First-principles data

| Formula | Symmetry | Functional | Unit-cell parameter a [angstrom] | Unit-cell parameter c [angstrom] | Density [g/cc] | Average nearest-neighbor distance [angstrom] | Minimum interatomic distance [angstrom] |
|---|---|---|---|---|---|---|---|
| Hf1 Ni2 Si2 | I4/mmm | GGA-PBEsol | 3.718 | 9.620 | 8.790 | 2.369 | 2.245 |